Computed values

bare anatase TiO2(101), ligand transfer O* + Hhfac → O-H* + hfac*, which hands hfac to a top Ti atom (originally bonded to 5 O), 1.55 nm² cell by ωB97M-V//r2SCAN+rVV10 (remark: not checked against measurements) => activation barrier (from the adsorbed state) 0.15 eV, transition-state energy (relative to the separated reactants) -0.97 eV, reverse barrier 0.24 eV, overall barrier (largest rise from any state to a later one) 0.15 eV
(110)-oriented MgF$_2$ surface, reaction Mg* + 2 F* + HCOOH(g) → Mg vacancy + MgF(HCOO)(g) + HF(g) at a top Mg atom (originally bonded to 5 F), cell area 1.58 nm² by rev-vdW-DF2//r2SCAN+rVV10 (remark: r2SCAN+rVV10 missed its lab check on which materials etch) => overall reaction energy per atom removed 5.06 eV
W_2 cluster supported on a MoTe$_2$ monolayer, most stable structure that is 3D or stands on the surface by r2SCAN+rVV10 => shortest W-W distance within the cluster 2.19 Å, shortest distance to a surface Te atom 2.73 Å, net Bader charge on the cluster 0.26 e, net Hirshfeld spin moment on the cluster 1.0 μB, adhesion energy against the free cluster frozen in this shape (positive if bound) 1.96 eV
Si-N bond-breaking step in wet etching of SiCN (modeled by the Si(CH$_3$)(OH)$_2$-NHSiH$_3$ cluster) by liquid water, associative route in pure H₂O, 3 explicit waters in addition to the reactants by ωB97M-V/SMD//B3LYP-D4 (remark: this method missed its lab check; ωB97M-V's Si-N barriers are far below those from measured etch rates) => Gibbs energy barrier at 25 °C (largest rise from the reactants or any minimum reached first) 99.3 kJ/mol, log10 of the Eyring rate per bond in s⁻¹ (25 °C, in pure water) -4.6
Al-decorated Σ7 (21$\bar{3}$0)[0001] STGB of HCP Ru, number of solute atoms per unit GB area = 1.64 nm⁻² by r²SCAN (remark: this method missed its lab check) => segregation energy from its most stable site in bulk Ru (negative if bound) (most stable site) -0.75 eV
gas-phase dissociation HfPh(OMe)3⁺ (rearranged) → Hf(OMe)3⁺ + Ph by ωB97M-V//ωB97X-D3(BJ) (remark: not checked against measurements) => dissociation energy at 0 K 1.98 eV
decomposition of surface-bound SiI$_3$CH$_3$ to surface-bound CH$_3$ and SiI$_3$ on silicon-terminated tetragonal WSi$_2$(112) by harmonic transition-state theory on RPBE//rev-vdW-DF2 (remark: only an estimate, as no saddle converged) => log10 of the backward rate constant in s⁻¹ (300 °C, per site at unit coverages) -10.4, log10 of the reaction probability per collision from the gas (300 °C) -19.1
cyclo-C(CHCH$_3$)CHCHCHCH adsorbed on Mo(110) by r2SCAN+rVV10//rev-vdW-DF2 (remark: the same calculation in rev-vdW-DF2 missed its lab check on binding energies) => harmonic free energy of adsorption at 10 Pa (200 °C) -2.75 eV, harmonic free energy of adsorption at 10 Pa (300 °C) -2.45 eV, harmonic free energy of adsorption at 10 Pa (400 °C) -2.15 eV
pair of neutral Br and In atoms in vacuum, vs. E$_{cm}$, classical scattering on the repulsive part of V(r), lowest state found by scalar-relativistic PBE0 (remark: not checked against measurements) => momentum-transfer cross section (at 100 eV) 4.83 Å², momentum-transfer cross section (at 300 eV) 3.07 Å², momentum-transfer cross section (at 1000 eV) 1.73 Å², momentum-transfer cross section (at 3000 eV) 0.900 Å²
amorphous In-Ga-Zn-O (In:Ga:Zn = 1:1:4), Zn atom (bonded to 4 O; 3.21 Å from the defect) at an O vacancy holding two H (charge +2; as one H on metal and a hydroxyl; the missing O was bonded to 1 In and 3 Zn; nearest metals Zn at 1.9 Å, Zn at 2.0 Å, Zn at 2.4 Å, In at 2.6 Å and Ga at 3.1 Å) by LAK on r2SCAN geometries (remark: such values missed their lab check; a learned potential made the glass; the sign means little, as η is near 1) => quadrupole coupling C_Q of ⁶⁷Zn -21.8 MHz
3C-SiC (F-43m) containing 1.5×10²¹ cm⁻³ of substitutional Bi_Si (3.12% of the Si sublattice), neutral dopants in a periodic supercell, undoped r2SCAN lattice parameters, without SOC by r²SCAN (remark: the same calculation in HSE06 missed its lab check) => Fermi level above the valence band edge 2.361 eV, optical effective mass of the electrons 0.379 m_e, unscreened plasma energy 2.35 eV
aq. reaction forming P(O)F(OH)$_2$ plus Si(OH)$_4$ from HF plus Si(OH)$_3$(OP(O)(OH)$_2$), 1 mol dm⁻³ in pure water, undissociated forms, no explicit solvent by ωB97M-V/SMD//B3LYP-D4 (remark: checked against only a few measurements; the continuum hydrates HF too weakly) => Gibbs energy of reaction at 25 °C -16.0 kJ/mol, electronic energy of reaction -3.5 kJ/mol
single ruthenium adatom on Cu(100) whose surface layer is a quarter Ag by r2SCAN+rVV10 (remark: the adatom is metastable, as it's lower once it enters or rearranges the surface; the added element's arrangement is assumed) => distance to the nearest Cu atom (at its lowest site) 2.40 Å, height above the clean surface's outermost atom (at its lowest site) 1.43 Å, Bader charge (at its lowest site) 0.01 e, magnitude of its Hirshfeld spin moment (at its lowest site) 2.32 μB
gas-phase reaction Ti(vinyl)(NMe2)3 → TiH(NMe2)3 + C2H2 by PBE0-D3(BJ) (remark: not checked against measurements) => activation enthalpy at 298 K (one step) 209.1 kJ/mol, activation entropy at 298 K and 1 bar (one step) -11 J/(mol K)
gas-phase dissociation CHF=CF⁺ → C2F2⁺ + H, parent molecule: 1,2-difluorovinyl radical by ωB97M-V//ωB97X-D3(BJ) (remark: not checked against measurements; a ground state's spin is unsure) => dissociation energy at 0 K 3.92 eV
the gas-phase reaction B(iPr)3 → BH(iPr)2 + propene by r2SCAN-D4//PBE0-D3(BJ) (remark: not checked against measurements) => reaction enthalpy at 298 K 121.2 kJ/mol
amorphous In-Ga-Zn oxide (In:Ga:Zn = 5:1:3), Ga atom (neighbours O at 1.82, 1.86 and 1.87 Å; nearest metal Zn at 2.63 Å; 1.84 Å from the defect) with the most spin in its sphere at an O vacancy (charge +1; the missing O was bonded to 2 In, 1 Ga and 1 Zn; nearest metals Ga at 1.8 Å, Zn at 2.0 Å, In at 2.5 Å, In at 3.0 Å and Ga at 3.5 Å) by HSE06 on r2SCAN geometries (remark: a learned potential made the glass; this form is never the stable one in HSE06) => net s spin on the atom (in its PAW sphere) 0.076 electrons, net p spin on the atom (in its PAW sphere) 0.118 electrons, net d spin on the atom (in its PAW sphere) 0.010 electrons
CH$_3$CH(CH$_3$)OH(ads) → CH$_3$C(CH$_3$)OH(ads) + H(ads) on Ir(111) at a F precoverage of 11.6 nm⁻², A = 1.03 nm² by optB88-vdW//rev-vdW-DF2 (remark: the same calculation in rev-vdW-DF2 missed its lab check on clean surfaces' barriers; the barrier may be too low, as DFT didn't follow the whole path; any barrier to entering the layer is left out) => energy of the transition state relative to the gas-phase reactant -1.78 eV
beta-Si$_3$N$_4$ in P6$_3$/m, P replacing Si paired with P replacing Si, charge 0, Cs symmetry, local vibrational mode: the 2nd highest of 4, mostly of atoms other than the defect's P, in a phonon gap by RPBE at r2SCAN's lattice (remark: its lab check passed, but had no case like this) => harmonic wavenumber 833 cm-1
perovskite CaTiO3 with 2 Y for Ca and 2 Al for Ti in 8 formula units, one quasi-random cell, stress-free, space group P1, pseudocubic axes a ≤ b ≤ c by r2SCAN+rVV10 (remark: not checked against measurements; the perovskite cell's tilts and polarity may come from its cation order; includes local shifts around the defects) => mean polar displacement of Ti along a 0.015 Å, mean polar displacement of Ti along b 0.014 Å, mean polar displacement of Ti along c 0.032 Å
the gas-phase ion-pair formation e⁻ + ZrCl(NH2)3 → ZrCl(NH2)2⁺ + NH2⁻ + e⁻ by r2SCAN-D4//ωB97X-D3(BJ) (remark: not checked against measurements) => thermochemical threshold energy at 0 K 9.94 eV
methylated a-SiO$_2$ slab modeling SiOCH, bearing 2.8 Si-CH$_3$ groups and 1.4 OH groups per nm², reaction C4H12NSi* + H2O → C4H13NOSi + H* at a full inhibitor layer of bis(dimethylamino)dimethylsilane (bound by SiMe2(NMe2)2 + H* → SiC4H12N* + C2H7N; 0.7 per nm²), supercell area of 1.45 nm² by r2SCAN+rVV10 (remark: this method missed its lab check on layers' densities and losses; one patch of a glass that a learned potential made; the slab may have a lower form) => activation barrier (from the adsorbed state) 1.59 eV, transition-state energy (relative to the separated reactants) 1.25 eV, reaction energy (from the separated reactants to the adsorbed products) -0.25 eV, reaction energy (from the separated reactants to the separated products) 0.60 eV, desorption energy of the gaseous product 0.85 eV
hydroxylated monoclinic ZrO2(-111), with 4.5 bridging OH per nm², inhibitor layer of butylphosphonic acid (bound by BuPO3H2 + OH* → PC4H10O3* + H2O), 1.33 nm² cell by rev-vdW-DF2//r2SCAN+rVV10 (remark: r2SCAN+rVV10 missed its lab check on layers' densities and losses) => reaction energy per added molecule (from 0 to 0.8 per nm²) -1.64 eV, reaction energy per added molecule (from 0.8 to 1.5 per nm²) -2.08 eV, reaction energy per added molecule (from 1.5 to 2.3 per nm²) -2.33 eV, reaction energy per added molecule (from 2.3 to 3 per nm²) -1.02 eV, reaction energy per added molecule (from 3 to 3.8 per nm²) -1.17 eV, reaction energy per added molecule (from 3.8 to 4.5 per nm²) -1.07 eV
Rh(CH$_2$CHCH$_2$)(CO)$_2$* on Al/Rh-terminated RhAl(110) by r2SCAN+rVV10//rev-vdW-DF2 (remark: the same calculation in rev-vdW-DF2 missed its lab check on binding energies) => harmonic free energy of adsorption at 10 Pa (200 °C) -1.86 eV, harmonic free energy of adsorption at 10 Pa (300 °C) -1.57 eV, harmonic free energy of adsorption at 10 Pa (400 °C) -1.27 eV
attack by H$_2$O$_2$, with retention of its O–O bond, that ruptures the Al–O bond of an Al(OH)$_2$(H$_2$O)-OAl(OH)$_2$(H$_2$O) cluster representing Al$_2$O$_3$ in aqueous medium, 3 additional explicit water molecules, 1 M etchant, pathway in which the metal first binds the incoming group by ωB97M-V/C-PCM//B3LYP-D4 (remark: this method missed its lab check; the change with temperature is unreliable; the metal has fewer neighbors than in many solids, so may react far more easily than its film; the metal may hold too few waters; ωB97M-V's barriers on metals are below measured ones; forms with a further bridge, which can be much lower, were left out) => log10 of the Eyring rate per bond in s⁻¹ (80 °C, 1 mol/L of etchant) 2.4
the gas-phase dissociation SnCl3(NSi2H6) → SnCl3 + NSi2H6 by B2GP-PLYP-D3(BJ)//ωB97X-D3(BJ) (remark: not checked against measurements) => bond dissociation energy at 0 K 3.45 eV
Si(100)-(2×1) surface made up of H–Si–Si–OH dimers with all OH groups on one side of the row, band of the umbrella of CH3 bonded to Si (3 modes per cell) at the reacting site after the step O-H* + SiMe3(NMe2) → O-SiMe3* + HNMe2, simulation cell of 1.2 nm² by GGA-PBEsol (remark: not checked against measurements; the product may have lower forms) => infrared intensity (per cell, field normal to the surface) 21 km/mol
amorphous In-Ga-Zn-O (In:Ga:Zn = 4:2:3), O atom (bonded to 2 In and 1 Ga at 1.84 to 2.20 Å), melt-quench model no. 1, without defects by LAK on r2SCAN geometries (remark: such values missed their lab check; a learned potential made the glass) => quadrupole coupling C_Q of ¹⁷O 5.08 MHz
InGaZnO$_4$ with an amorphous structure, one H2O molecule, site of lowest insertion energy in one supercell, nearest atom of the unperturbed glass 2.05 Å from its center, tightest contact H–O 1.31 Å, thermal motion neglected by r2SCAN+rVV10 (remark: a learned potential made the glass; bonds of the glass change; for the intact gas, which may also react with the glass) => harmonic wavenumber of the guest with the glass held still (highest mode) 3120 cm-1, harmonic wavenumber of the guest with the glass held still (2nd highest mode) 1880 cm-1, harmonic wavenumber of the guest with the glass held still (3rd highest mode) 1540 cm-1, harmonic wavenumber of the guest with the glass held still (4th highest mode) 1240 cm-1, harmonic wavenumber of the guest with the glass held still (5th highest mode) 1010 cm-1, harmonic wavenumber of the guest with the glass held still (6th highest mode) 900 cm-1
Al(N(CH3)2)2(Me-amd) adsorbed on Al-terminated RuAl(100), Me-amd: N,N'-dimethylacetamidinate by rev-vdW-DF2 (remark: this method missed its lab check on binding energies) => harmonic free energy of adsorption at 10 Pa (200 °C) -0.89 eV, harmonic free energy of adsorption at 10 Pa (300 °C) -0.49 eV, harmonic free energy of adsorption at 10 Pa (400 °C) -0.09 eV
dissociative electron ionisation of an isolated SbClBr molecule giving neutral SbCl, Br⁺ and 2 outgoing electrons by r2SCAN-D4//ωB97X-D3(BJ) (remark: not checked against measurements) => thermochemical threshold energy at 0 K 14.59 eV
gas-phase ion-pair formation e⁻ + SiCl(NMe2)3 → Si(NMe2)3⁺ + Cl⁻ + e⁻ by ωB97M-V//ωB97X-D3(BJ) (remark: not checked against measurements) => thermochemical threshold energy at 0 K 6.41 eV